Computed values

a mean-field microkinetic model on rev-vdW-DF2 (worse than guessing on published processes) gives the CpPtMe3 + O₂ thermal ALD process for Pt on Pt(111) (doses: 10 Pa for 2 s then 100 Pa for 10 s, with 5 s purges) (remark: this model missed its lab check; the precursor already loosens a ligand as it lands; the model has no sink for the precursor's carbon, so any that stays limits growth; self-limited growth, with solid C favoured) a net Pt gain per ALD cycle at a substrate temperature of 200 °C of 1.4 atoms/nm².